Chevrel phase CeMo6Se8 (R-3): theory against experiment

Lattice constant a. Calculations give 9.307 Å with GGA-PBEsol. In the lab it is 9.49 Å (rhombohedral, hexagonal axes).

Lattice constant c. Calculations give 11.86 Å with GGA-PBEsol. In the lab it is 11.98 Å (rhombohedral, hexagonal axes).